Simulation summary

InGaZnO$_{4}$ in the amorphous state, O atom (bonded to 1 In and 2 Zn; 3.01 Å from the defect) at an O vacancy (charge 0; the missing O was bonded to 2 In, 1 Ga and 1 Zn; nearest metals Ga at 1.4 Å, In at 2.0 Å, Zn at 2.5 Å, In at 2.7 Å and Zn at 3.2 Å) by HSE06 on r2SCAN geometries (remark: such values missed their lab check; a learned potential made the glass; the sign means little, as η is near 1) -> ¹⁷O C_Q 4.49 MHz